DFT results

HfIr2Pd (P4/mmm) was studied in DFT-r2SCAN, where its atomic volume equals 15.4 Å^3/atom.